## F6InZn (space group R-3), +5.4% shear strain between [0001] and [1-100]
PET-MAD-S 1.6 (machine-learned potential) results
remark: without LO-TO splitting
highest-frequency Γ mode without LO–TO splitting: 528 cm-1